Simulation summary

Task: estimate the r²SCAN result for an H atom (neighbours Ga at 1.68 Å (which has 4 O), Ga at 1.93 Å (3 O); nearest O at 2.58 and 2.60 Å) at an O vacancy holding one H (charge 0; as H on metal; the missing O was bonded to 3 Ga; nearest metals Ga at 1.7 Å, Ga at 1.9 Å, Ga at 2.2 Å, Ga at 3.0 Å and Zn at 3.4 Å) in amorphous phase of InGaZnO₄ (3 K/ps quench) (remark: not checked against measurements; a learned potential made the glass; this form is never the stable one in HSE06).
Answer: isotropic part of the ¹H hyperfine tensor 168 MHz, ¹H A-tensor principal value (smallest by absolute value) 159 MHz, principal value of A(¹H) with the second-largest magnitude 159 MHz and largest-magnitude principal value of the ¹H hyperfine tensor 185 MHz

Q: What does HSE give for a complex of substitutional Al and substitutional S in diamond-cubic germanium (Fd3̄m, No. 227) (at the measured lattice, charge 0, spin 1/2, about C3v symmetry, nucleus: Ge with 4 Ge at 2.45 Å, 7.92 Å from the atom with the most spin, mean of 6 alike) (remark: the cell is far too small for this state; sensitive to the k-mesh; the isotropic part lacks core polarization)?
A: The isotropic ⁷³Ge hyperfine constant is -11.2 MHz and the ⁷³Ge anisotropic hf coupling A_aniso (A∥ = A_iso + 2A_aniso) is -0.23 MHz.

Q: What does PBEsol on r²SCAN geometries give for Zn_Ru in a-Ru₇₀Ta₃₀ (mean over sites) (remark: the same calculation in r2SCAN missed its lab check; a learned potential made the glass; sites were chosen for an easy hop of the host's atom)?
A: The Q − Q_self for the vacancy hop, with Ru as the self-diffusing atom (barrier difference less binding) is -0.44 eV.

Task: estimate the r²SCAN on r²SCAN+rVV10 geometries result for a C atom (in C6H14O3V; bonded to H, O and 2 C; one of 2 alike) of the adsorbed product of the step O-H* + VO(OiPr)3 → O-VO(OiPr)2* + iPrOH on OH-terminated m-HfO₂(1̄11) (terminal OH: 2.3 nm⁻², bridging OH: 2.3 nm⁻²) (coverage 0.76 per nm²) (remark: the product may have lower forms).
Answer: atoms-in-molecules (AIM) charge on C in the ground state 0.46 e, final-state Bader charge of C, including the core-hole charge -0.60 e, increase in the adsorbate's Bader electron population with the core hole (an overestimate of the charge transfer) 0.19 and spread of initial-state C 1s binding-energy shifts over like sites (maximum minus minimum) 0.19 eV

Q: What does r²SCAN give for substitutional Sn on the La site in hexagonal lanthanum sesquioxide (P3̄m1, No. 164) (net spin 0 μB at charge +1 and 1 μB at charge 0, in a metastable form at charge 0) (remark: one charge is never the lowest (negative U); the carrier changes its orbital on the way; one vibration describes it poorly; the host also self-traps holes; such barriers missed their lab check, and real ones can be far lower)?
A: The classical hole-capture energy barrier from the crossing of the configuration-coordinate curves, initial charge 0 is 0.26 eV.

Task: estimate the ωB97M-V/SMD//B3LYP-D4 with no outer waters result for the water-solvated [Mg(H₃SiO₄)(OH)(H₂O)₄] complex (octahedral, singlet, ligand bound by 1 O, protonated at O ×3; ligand, in any protonation state: silicate).
Answer: Mg charge in Knizia's intrinsic atomic orbital scheme 1.65 e, H₃SiO₄ ligand charge (IAO) -1.01 e, net IAO charge on coordinated hydroxide -0.73 e, average intrinsic atomic orbital (IAO) charge per coordinated water molecule 0.02 e and maximum hydrogen IAO charge 0.430 e

Task: estimate the TASK on r²SCAN geometries result for ZnSe:As (F-43m, [As] = 1.4×10²¹ cm⁻³, 6.25% of the Se sublattice) (periodic array of neutral dopants, at the undoped r2SCAN lattice, no spin-orbit coupling) (remark: not checked against measurements).
Answer: E_VBM − E_F (pristine host, rigid bands, equal hole concentration) 0.228 eV and DOS at the Fermi level in the rigid-band approximation (undoped host, same hole density) 9.3e+21 per eV per cm³

Q: What does r²SCAN+rVV10 give for Ce on In's site in zinc-blende InP (F-43m)?
A: The shortest Ce–P bond length, q = +1 is 2.68 Å, the off-center displacement of Ce (charge state +1) is 0.67 Å, the shortest Ce–P bond length, q = 0 is 2.72 Å and the off-center displacement of Ce (charge state 0) is 0.39 Å.

Task: estimate the RPBE on r²SCAN geometries result for Ag dissolved in nickel disilicide (Fm3̄m, No. 225) (rich limits set by the pure elements or spontaneous vacancies, ignoring other compounds) (remark: the same calculation in r2SCAN missed its lab check; this route is in doubt).
Answer: Ni-rich equilibrium activation enthalpy of diffusion via V_Ni, with its most stable site as the zero of energy 7.79 eV, activation energy for Si-vacancy-mediated diffusion at equilibrium under Ni-rich conditions, referenced to the most stable site 1.49 eV, activation energy for Ni-vacancy-mediated diffusion at equilibrium under Si-rich conditions, referenced to the most stable site 5.44 eV and Si-rich equilibrium activation enthalpy of diffusion via V_Si, with its most stable site as the zero of energy 1.95 eV

Q: What does r²SCAN+rVV10 give for the band of the antisymmetric N-H stretch of weakly hydrogen-bonded NH2 bonded to Hf and Si (the lower in wavenumber of 2 such; one mode per cell) at the reacting site after the step N-HfCl2(NH2)* + NH3 → N-HfCl(NH2)2* + HCl (earlier: HfCl4 binds at N-H and loses Cl as HCl, then NH3 replaces the grafted group's Cl with NH2, releasing HCl) on β-Si₃N₄(0001) covered with NH₂ (6.0 nm⁻²) and NH (6.0 nm⁻²) (1.5 nm² cell) (remark: not checked against measurements; the product may have lower forms)?
A: The out-of-plane IR intensity per cell is 11 km/mol.

Q: What does PBEsol on HSE06 geometries give for substitutional Ni on the Si site in zinc-blende SiGe (an ordered alloy, charge -2, spin 1, about C3v symmetry, nucleus: Ni with 4 Ge at 2.33 Å, part of the defect and with the most spin) (remark: not checked against measurements; not a gapped ground state in this method)?
A: The eQV_zz/h for ⁶¹Ni is -14.3 MHz.

Q: What does r²SCAN give for an ordinary Si-Si bond with one extra N, near the interface of Si₄O₅N₂ with Si(001) (0.1 Å into the amorphous Si4O5N2 from interface 2) (remark: one site in one model; the defect moves or rebonds away from this site; the same calculation in HSE06 missed its lab check)?
A: The E_t − E_v (0/-1), Si is 0.43 eV.

Q: What does RPBE ΔSCF on r²SCAN+rVV10 geometries give for a C atom (in C3H9Si; bonded to 3 H and Si; one of 3 alike) of the adsorbed product of the step SiMe3(NMe2) → SiMe3* + NMe2* on bare Cu(110) (coverage 0.93 per nm²) (remark: its lab check passed, but had no case like this; the product may have lower forms)?
A: The C 1s BE (vs. E_F, one-point calibration to experiment) is 283.80 eV.

Task: estimate the RPBE//rev-vdW-DF2 result for the reaction Ni(tmeda)Cl2* → NiCl2* + tmeda* on Ni/Si-terminated NiSi(111) precovered with 5.2 CH3 per nm² (1.54 nm² cell, tmeda: tetramethylethylenediamine) (remark: DFT didn't follow the whole path; may be bound too weakly, as this method favours another spin).
Answer: saddle-point energy with respect to the gaseous reactant 2.17 eV

Task: estimate the r²SCAN+rVV10//rev-vdW-DF2 result for the sublimation 1/2 Hf2(C8H14NO2)2(OiPr)6(s) → HfC17H35NO5(g) (C8H14NO2 has SMILES COCCN=C(C)C=C(C)[O-]) (molecular crystal, space group P-1, 1 formula unit per primitive cell, hypothetical packing copied from the Zr analogue) (remark: the same calculation in rev-vdW-DF2 missed its lab check on differences between like compounds).
Answer: ΔE_sub (static, no vibrations) 182.1 kJ/mol and ΔH_sub(298 K) 176.5 kJ/mol

Task: estimate the r²SCAN result for a Si dangling bond (backed by three Si, a centre of the Pb family) near the interface of Si(110)/SiO₂ interface (0.7 Å into the Si from interface 2, total charge 0, reaction: Si• + HF → Si-F + H) (remark: one path at one site in one model; an end point may not be fully relaxed; not checked against measurements).
Answer: E(separated products) − E(separated reactants) 0.49 eV

Q: What does r²SCAN on HSE06 geometries give for a complex of substitutional Zn on the In site and F in an interstitial position in bixbyite diindium trioxide (Ia3̄, No. 206) (charge -1, spin 1/2, on the In site with 6 O at a mean 2.18 Å, about C1 symmetry, nucleus: In with 6 O at 2.15 to 2.24 Å, 4.51 Å from the atom with the most spin) (remark: the isotropic part lacks core polarization)?
A: The ¹¹⁵In isotropic hyperfine constant is -32.9 MHz and the axial hyperfine parameter b for indium-115 (with A∥ = a + 2b) is 1.95 MHz.

Task: estimate the HSE06 on r²SCAN geometries result for an O atom (bonded to 2 In and 1 Ga; 3.65 Å from the defect) at an O vacancy holding one H (charge +1; as H on metal; the missing O was bonded to 3 In and 1 Ga; nearest metals Ga at 2.0 Å, In at 2.1 Å, In at 2.2 Å, In at 2.4 Å and In at 3.6 Å) in amorphous oxide of In and Ga in the atomic ratio 3:1 (remark: such values missed their lab check; a learned potential made the glass).
Answer: ¹⁷O quadrupole coupling C_Q (eQV_zz/h) 4.67 MHz

Q: What does ωB97M-V/C-PCM//B3LYP-D4 give for the aqueous cleavage of the Si-O bond of Si(OH)3-OSO2OH (a cluster model of SiO2 in sulfuric acid) by H2PO4⁻ (3 further explicit waters, etchant at 1 mol/L, associative path) (remark: this method missed its lab check)?
A: The ΔG‡(25 °C, largest rise from reactants or any earlier minimum) is 33.0 kJ/mol and the log10 of the per-bond transition state theory rate in s⁻¹ at 25 °C in 1 M etchant is 7.0.

Q: What does harmonic transition-state theory on rev-vdW-DF2 give for the dissociation of adsorbed CCO to adsorbed CO and C on the Mo(321) surface with atomic oxygen preadsorbed at a coverage of 18.9 nm⁻² (1.11 nm² cell) (remark: this method missed its lab check on clean surfaces' barriers; the surface itself rearranges; the layer rearranges into a lower form than its reference; an adsorbed state may be short-lived; the layer has a lower arrangement that the search missed; counts from the reactant's rearranged layer; may include a further rebuilding of the surface)?
A: The log10 of the forward rate coefficient in s⁻¹ at 200 °C is -4.0, the log10 of the forward rate coefficient in s⁻¹ at 300 °C is -1.0 and the log10 of the forward rate coefficient in s⁻¹ at 400 °C is 1.2.

Task: estimate the r²SCAN result for an H atom (of a hydroxyl; nearest O at 0.988 and 1.74 Å; its O has In at 2.14 Å (which has 6 O), In at 2.40 Å (5 O)) at an O vacancy holding two H (charge +2; as one H on metal and a hydroxyl; the missing O was bonded to 2 In and 1 Ga; nearest metals Ga at 1.8 Å, In at 2.3 Å, In at 2.4 Å, Zn at 3.4 Å and Zn at 3.7 Å) in amorphous In-Ga-Zn oxide (In:Ga:Zn = 5:1:6) (remark: such values missed their lab check, which had only other elements; a learned potential made the glass).
Answer: C_Q (e²qQ/h) of ²H 0.221 MHz and electric field gradient asymmetry parameter 0.07

Q: What does DD-PBE0 on HSE06 geometries give for Si on Ga's site next to a vacancy of As in zinc-blende GaAs (F-43m) (charge +1, spin 1/2, about Cs symmetry, nucleus: As with 4 Ga at 2.44 to 2.50 Å, 6.13 Å from the atom with the most spin, mean of 2 alike) (remark: this charge is never the stable one)?
A: The ⁷⁵As nuclear quadrupole coupling constant is 28.2 MHz and the ∫(ρ↑ − ρ↓) dV over the atom's Voronoi cell is 0.031 electrons.

Q: What does DD-PBE0 on HSE06 geometries give for a complex of substitutional Al and a C interstitial in carbon (Fd3̄m, No. 227) (charge -2, spin 1/2, about Cs symmetry, nucleus: C with 4 C at 1.39 to 1.55 Å, 1.39 Å from the atom with the most spin)?
A: The carbon-13 contact hyperfine coupling is -21.6 MHz, the b(¹³C) (where A∥ = a + 2b) is -1.68 MHz and the ∫(ρ↑ − ρ↓) dV over the atom's Voronoi cell is 0.005 electrons.

Task: estimate the BEEF-vdW on rev-vdW-DF2 geometries result for an ordered monolayer of the thiol C6HF5S (R-SH → RS* + ½ H2, R = pentafluorophenyl) on bare W(110) (2.83 molecules per nm², 1 per cell) (remark: this kind of calculation missed its lab check; such changes were mostly too negative; a packing with broken molecules is lower, so the layer may not last).
Answer: work-function modification Δϕ due to the coating 0.01 eV

Q: What does r²SCAN give for H_i near the HfO₂/InP(001) interface with In termination (0.5 Å into the amorphous HfO2 from interface 2, the lower cation-terminated (001) face of InP against HfO2, bonded to 1 H at charge +1, bonded to 1 Hf + 1 In at charge -1, Fermi level at the VBM of InP, against H2 molecules) (remark: one site in one model; not checked against measurements)?
A: The E_form(q = -1) is 1.64 eV.

Task: estimate the ωB97M-V//r²SCAN+rVV10 result for the reaction O-Hf(NEt2)3* + H → O-Hf(NEt2)2* + HNEt2 (ligand's removal by a hydrogen atom; following O-H* + Hf(NEt2)4 → O-Hf(NEt2)3* + HNEt2; the grafted Hf is bonded to one O and one OH of the surface) on α-cristobalite SiO2(101) with 4.9 single silanols per nm² (1.63 nm² cell) (remark: not checked against measurements).
Answer: energy of the separated products relative to the separated reactants 0.22 eV, energy of reaction from isolated reactants to adsorbed products, before any product desorbs -0.47 eV and desorption energy of the gaseous product 0.69 eV

Task: estimate the r²SCAN with HSE06 band edges result for Au in an interstitial position in GaAl₃P₄ (P4̄3m, No. 215) (an ordered alloy, in the growth that favours it most, with chemical potentials relative to the elements of 0 eV for Au) (remark: a lower state may be missing; not checked against measurements).
Answer: formation energy at the VBM for charge state +2 1.44 eV, formation energy at the VBM for charge state +1 1.36 eV, formation energy at the VBM for charge state 0 2.99 eV, formation energy at the VBM for charge state -1 4.71 eV and defect formation enthalpy with the Fermi energy at midgap 2.51 eV

Q: What does r²SCAN with HSE06 band edges give for interstitial Ti in MgAl2O4 spinel (Fd-3m) (remark: a lower state may be missing; an unsure finite-size correction; such peaks were too low in GaN)?
A: The vertical emission energy for radiative hole capture by the +2 state is 2.94 eV.

Task: estimate the r²SCAN+rVV10 result for one H2 molecule in amorphous-phase Na₂Si₂O₅ (at one cell's lowest site, centred 2.57 Å from the nearest atom of the undisturbed glass, closest contact H to Na 2.51 Å) (remark: not checked against measurements; a learned potential made the glass).
Answer: binding energy of the dissolved species in the host (free gas as zero, negative if bound) -0.18 eV and ZPE correction to the solution energy 0.08 eV

Q: What does HSE give for near-interface oxygen vacancy in a-ZrO₂/a-SiO₂ (5.7 Å into the amorphous ZrO2 from interface 2, at a site bonded to 3 Zr) (remark: one site in one model)?
A: The net magnetic moment (spin only) in charge state +1 is 1 μB, the nearest Zr–Zr spacing across the vacancy for q = +1 is 3.28 Å and the largest Hirshfeld-projected spin on any one atom, an Zr atom, charge state +1 is 0.40 μB.

Q: What does harmonic transition-state theory on optB88-vdW//rev-vdW-DF2 give for the reaction Ru(tmm)(CO)2* → Ru(CO)2* + tmm* on Al/Ru-terminated RuAl(110) (tmm: trimethylenemethane) (remark: the same calculation in rev-vdW-DF2 missed its lab check on barriers)?
A: The log10 of the forward rate coefficient in s⁻¹ at 200 °C is 8.8, the log10 of the forward rate coefficient in s⁻¹ at 300 °C is 9.7, the log10 of the forward rate coefficient in s⁻¹ at 400 °C is 10.3 and the log₁₀(k_−1/s⁻¹), reverse step, per site with θ = 1 for each reacting adsorbate, T = 300 °C is 10.1.

Task: estimate the r²SCAN+rVV10//rev-vdW-DF2 result for N₂O* → NO* + N* on Ru(0001) already carrying 4.9 × 10¹⁴ C₂H₅/cm² (1.02 nm² cell) (remark: not checked against measurements; the layer has a lower arrangement that the search missed; the search may have missed a lower arrangement of the layer).
Answer: ΔE of reaction with adsorbates at infinite separation -2.26 eV